Simulation summary

r2SCAN+rVV10 run on C20H12ClFO2S (P-1) finished: electron density of states mass = 3.9 m_e, effective density of conduction states at 300 K = 1.9e+20 per cm³, distance to the next conduction band = 0.07 eV, hole mass = 2.2 m_e, hole density of states mass = 3.0 m_e, effective density of valence states at 300 K = 1.3e+20 per cm³
DFT (r2SCAN) run on MgCuP (F-43m) finished: electron density of states mass = 1.3 m_e, effective density of conduction states at 300 K = 3.6e+19 per cm³, distance to the next conduction band = 0.48 eV, hole mass = 0.46 m_e, hole density of states mass = 1.6 m_e, effective density of valence states at 300 K = 5.3e+19 per cm³